(0001) surface of β-Si3N4 with NH2 and NH coverages of 6.0 and 6.0 nm⁻², N atom (in F4H3MoN2; bonded to 2 H and N; donating an H bond to F) of the adsorbed product of the step N-MoF5* + N2H4 → N-MoF4(NHNH2)* + HF (earlier: MoF6 binds at N-H and loses F as HF), adsorbate coverage of 0.67 per nm²; PBEsol ΔSCF on r2SCAN+rVV10 geometries (remark: not checked against measurements; the product may have lower forms); core-level N 1s binding-energy shift (relative to N bonded to 2 H and N in gaseous N2H4): -2.38 eV
α-cristobalite SiO2(101) with 4.9 single silanols per nm², N atom (in C6H18HfN3; bonded to 2 C and Hf; one of 3 alike) of the adsorbed product of the step O-H* + HfCp(NMe2)3 → O-Hf(NMe2)3* + CpH, coverage 0.61 per nm²; PBEsol ΔSCF on r2SCAN+rVV10 geometries (remark: not checked against measurements; the product may have lower forms); core-level N 1s binding-energy shift (relative to N bonded to 2 C and Hf in gaseous HfCp(NMe2)3): 0.12 eV